DFT results

| compound | space group | functional | result |
|---|---|---|---|
| Cd2ZnBa3 | P-3m1 | PBEsol | density of states within about 0.4 eV of the Fermi energy 0.820 states/eV per atom; energy relative to the composition-weighted average of BaCd and BaZn in their Pm-3m forms 5.773 meV atom⁻¹; Voigt–Reuss–Hill shear modulus 15.19 GPa; Young's modulus (Voigt–Reuss–Hill average) 37.69 GPa; largest normal-mode wavenumber at the simulation cell's Brillouin-zone center 95.25 1/cm; Poisson's ratio (Voigt–Reuss–Hill average) 0.241 |
| AlGaN2 | P4/nmm | PBEsol | harmonic average of the effective mass of holes over crystal directions 0.689 mₑ |